At the r²SCAN+D3(BJ)-ATM level, substitutional Rh on the Ti site in delta′-Ti2N (I4_1/amd) (1 out of 20) shows a substitution energy of 2.25 eV.
At the PBEsol level, substitutional Cd on the Ag site (site 1 of 2) in AgCrTiS4 (P2/m) (1 out of 4) shows a substitution energy of -0.56 eV.
At the MACE-MPA-0 (machine-learned potential) level, substitutional Ni on the vanadium site in Zr2TiVN4 (R3m) (1 out of 4) shows a substitution energy of 2.78 eV.
At the r²SCAN+SOC level, Sb substituting for Cd in Cd2ZnO3 (Imm2) (1 in 10) shows a substitution energy of 0.90 eV.